Simulation summary

We ran ωB97M-V//ωB97X-D3(BJ) on the product complex of the gas-phase silylation Ta(N(CH3)2)5 + SiH4 → Ta(N(CH3)2)4(SiH3) + HN(CH3)2 (spin-zero state) (remark: not checked against measurements) and found that its relative enthalpy ΔH at 298 K (isolated reactants taken as zero) is 16.2 kJ/mol.
We ran PW6B95-D3(BJ)//ωB97X-D3(BJ) on the product complex of the gas-phase ligand exchange AlCl3 + Al(N(CH3)2)3 → Al(N(CH3)2)Cl2 + Al(N(CH3)2)2Cl (singlet) (remark: not checked against measurements) and found that its relative enthalpy ΔH at 298 K (isolated reactants taken as zero) is -295.6 kJ/mol.